gas-phase reaction Al(N(CH3)2)2Br → Al(N(CH3)2)Br + N(CH3)2 | a collision-limit estimate on ωB97M-V//PBE0-D3(BJ) with Lindemann falloff (remark: not checked against measurements) | log k upper limit (base 10, k in s⁻¹) at 300 °C and 100 Pa N2 -15.1
amorphous Ta2O5 with 4.7 OH per nm², reaction O-H* + MoO2Cl2 → O-MoO2Cl* + HCl at a full inhibitor layer of trimethoxy(propyl)silane (bound by Si(nPr)(OMe)3 + H* → SiC5H13O2* + CH4O; 1.6 per nm²), less one molecule per cell,, 1.27 nm² cell, gas at 10 Pa | transition-state theory on ωB97M-V//r²SCAN+rVV10 (remark: not checked against measurements; an unconfirmed saddle; one patch of a glass that a learned potential made; the slab has a lower form; with estimated vibrations) | log₁₀ of the net reaction rate per surface site (s⁻¹) at 250 °C, side reactions ignored 3.7 | log₁₀ of the net reaction rate per surface site (s⁻¹) at 400 °C, side reactions ignored 3.1 | log₁₀ of the net reaction rate per surface site (s⁻¹) at 550 °C, side reactions ignored 2.6